Computed values

At the DD-RSH-CAM level, Ca on W's site in 2H-WS2 (P63/mmc) shows a shortest Ca–S bond length, q = 0 of 2.57 angstrom, a Δr(Ca) from the lattice site, q = 0 of 0.00 angstrom, a shortest Ca–S bond length, q = -1 of 2.56 angstrom and a Δr(Ca) from the lattice site, q = -1 of 0.01 angstrom.